Calculated properties

rhombohedral AuScS2 [R-3m] was studied in G0W0@r²SCAN, with spin-orbit coupling where it matters, averaged at 300 K, over all directions, where its average hole effective mass (G0W0) equals 0.61 m_e.
Within G0W0@r²SCAN, with spin-orbit coupling where it matters, averaged at 300 K, over all directions, ZnAlBiTe [R3m] (start: r²SCAN, carriers: holes) is found to have an average hole effective mass (G0W0) of 0.13 m_e.